At the LDA level, a (10-10) film of VP (about 8 Å thick, with S for the outermost P) (remark: doubtful) shows a work function φ of 4.6 eV. According to PBE+D3(BJ), W2MoNbS8 (P-6m2) has an electronic density of states near the Fermi level (within about 0.4 eV) of 0.189 states/eV per atom. At the PBEsol level, a (110) slab of AgCuAl2 (about 8 Å thick, with Pd for the outermost Ag) (remark: doubtful) shows an electronic density of states near the Fermi level (within about 0.2 eV) of 0.324 states/eV per atom. At the PET-OMAD-S (machine-learned potential) level, YSc2InN4 (I-4m2, tetragonal) (remark: without LO-TO splitting) shows a highest optical phonon frequency at Γ of 514 cm-1.